* bare TiN(100) versus amorphous Si3N4 with 4.3 NH2 and 4.3 NH per nm², initial uptake of tricarbonyl(2,3-dimethylbutadiene)ruthenium with no inhibitor, precursor at 10 Pa: transition-state theory on rev-vdW-DF2//r2SCAN+rVV10 (no better than guessing on published processes) (remark: this method missed its lab check on sticking probabilities; first steps on ideal surfaces, not a film's selectivity; one patch of a glass that a learned potential made; the limits are for a further step that takes 1 s or no time; the slab has a lower form; this approach missed its lab check on selectivity; uptake on TiN(100) is rough) lower limit of log10 of the uptake rate on TiN(100) over that on Si3N4 at 150 °C 15.7, lower limit of log10 of the uptake rate on TiN(100) over that on Si3N4 at 250 °C 12.1, lower limit of log10 of the uptake rate on TiN(100) over that on Si3N4 at 350 °C 9.7, log10(r_TiN(100)/r_Si3N4) upper bound (150 °C) 17.1, log10(r_TiN(100)/r_Si3N4) upper bound (250 °C) 13.4, log10(r_TiN(100)/r_Si3N4) upper bound (350 °C) 10.9